* NaLi2AsBr6 (space group R-3, no. 148): PBEsol+D3(BJ) volume 24.7 Å³/atom
* TiZn2Sb (space group P4/mmm, no. 123): HSE formation energy -0.11 eV/atom
* Hf4AlP (space group I422): v2-sregTM calculated band gap 0.00 eV
* LiSb3O4Br2 (space group Amm2, no. 38): GGA-PBEsol transverse speed of sound in a polycrystal 2.232 km/s, elastic Debye temperature 286.7 K
* Sr3Hf3Sb2P4 (space group P-1, no. 2): HSE elastic Debye temperature 300.7 K
* MgZnSiO4 (space group Cmc2_1, no. 36): SevenNet-0+D3(BJ) (machine-learned potential) highest zone-centre vibration of the computed cell 839.6 cm⁻¹
* Sc6HfZrCu4 (space group I4/mmm, no. 139): r²SCAN density 5.743 g/cm³, mean distance to the nearest neighbour 2.869 Å, lattice constant a 4.553 Å, lattice constant c 22.14 Å, mean distance from Hf to its 12 nearest neighbours 3.216 Å, mean distance from Zr to its 12 nearest neighbours 3.216 Å
* Fe2RuIn3 (space group P4/mmm, no. 123): GGA-PBEsol volume 15.7 Å³/atom